Formula & Functional & Remark & Barrier for descending the step by exchange, from its upper edge [eV] & Ehrlich-Schwoebel barrier by exchange (descent saddle less terrace saddle) [eV] \\
\hline
single Ir adatom at a B-type step on Ir(111) with 50% Zn in the edge row, at every other site & PBEsol & the same calculation in r2SCAN+rVV10 missed its lab check on barriers; the adatom is metastable, as it's lower once it enters or rearranges the surface; the added element's arrangement is assumed & 0.552 & -0.162 \\